Computed values

When ZrSiC2 (space group P63mc) is calculated with DFT-PBE, the cell length a is 3.377 Å, the length of lattice vector c is 10.94 Å, the ρ is 4.407 g/cm3 and the avg. NN distance r_NN is 1.963 Å.
We ran DFT-PBEsol on MgZn2O3 (space group P3m1) (at 16 GPa) and found that its cell length a is 3.133 Å, its length of lattice vector c is 7.607 Å, its ρ is 5.214 g/cm3, its avg. NN distance r_NN is 1.910 Å, its shortest bond length from Mg to its first coordination sphere is 1.900 Å and its maximum distance from Mg to its first-shell neighbors is 1.909 Å.